DFT results

r2SCAN with HSE06 band edges run on CdGaAsS (R3m), Cd vacancy, in the growth that favours it most (remark: further charges may be stable) finished: ΔH_f (E_F = E_VBM + E_g/2) = 1.58 eV
r2SCAN with HSE06 band edges run on NaY(PO4)F (C2/m, No. 12), F vacancy (remark: further charges may be stable) finished: E_ZPL (hole capture, initial charge 0) = 5.56 eV, Franck-Condon shift d_FC for capture of a hole by a center of charge 0 = 1.63 eV, avg. phonon energy (h⁺ capture at q = 0) = 44 meV, HR factor S, lower limit (h⁺ capture, charge state 0) = 36.8, ΔE_b (classical, nonradiative hole capture, q = 0) = 2.36 eV, emission maximum assuming radiative hole capture by a center of charge 0 = 3.93 eV
r2SCAN+rVV10 with HSE06 band edges run on GeO (Pca21, No. 29), substitutional Mg on the Ge site finished: emission linewidth at 300 K for hole capture by the -1 charge state = 0.42 eV
r²SCAN run on (20-1)-oriented BiO2 surface (C2/c, No. 15), outermost layer a half layer of Bi, subsurface 2 O finished: out-of-plane displacement of outer bismuth atoms (positive away from the slab centre) = -0.16 angstrom
r²SCAN run on rocksalt MgO, S(i) migration, q = +2 (remark: this method missed its lab check) finished: migration barrier in the (1 1 1) plane = 0.33 eV
HSE06 run on K2NaNiF6 (I4/mmm), (110) surface, ending in F over 2 K, from the bulk band edges finished: electron affinity (EA) = 4.5 eV
r²SCAN run on rocksalt ScAs (Fm-3m, No. 225) finished: formation enthalpy = -1.6 eV atom⁻¹; vs observed: formation enthalpy = -268 kJ/mol (298 K)
HSE06 run on Sn0.37Hf0.63Se2 (P-3m1, No. 164), random mixed crystal finished: computed energy gap including spin-orbit interaction = 0.75 eV
r²SCAN run on (101)-oriented TlBF4 surface (Pnma, No. 62), outermost layer Tl, subsurface 2 F, from the bulk band edges finished: electron affinity (EA) = 1.4 eV
PBE0 run on InGaZnO4 (P2/m, No. 10), substitutional Sn on the Ga site paired with substitutional Sn on the In site, compositionally ordered alloy finished: complex binding energy (energy cost of separating the pair) for Sn(Ga)• + Sn(In)• -> (Sn(Ga)-Sn(In))•• = -0.34 eV
r2SCAN with HSE06 band edges run on CdGeN2 (I-42d, No. 122), substitutional O on the N site, in equilibrium with the competing phases the host would decompose into finished: formation energy at the VBM for charge state +1 = -1.63 eV, formation energy at the VBM for charge state 0 = 0.38 eV
r²SCAN run on (10-12)-oriented BiRhGeO6 surface (P-31c, No. 163), outermost layer 2 O, subsurface 2 O and RhGe finished: workfunction = 6.2 eV
r²SCAN run on (110)-oriented La3CuO6 surface (P2/m, No. 10), outermost layer O, subsurface O and LaO, from the bulk band edges finished: electron affinity (EA) = 4.4 eV
r2SCAN with HSE06 band edges run on Sc2O2S (P63/mmc, No. 194), substitutional Zr on the Sc site, Δμ at the growth limit of lowest defect ΔH_f (remark: further charges may be stable) finished: formation energy at the VBM for charge state +1 = -2.18 eV
r²SCAN run on (100)-oriented spinel CoRh2S4 surface, outermost layer 2 S, subsurface 2 Rh finished: workfunction = 5.5 eV
HSE06 run on (100)-oriented Ag3SnP7 surface (P21/m, No. 11), outermost layer Ag2Sn, subsurface 3 P, from the bulk band edges finished: IP = 5.2 eV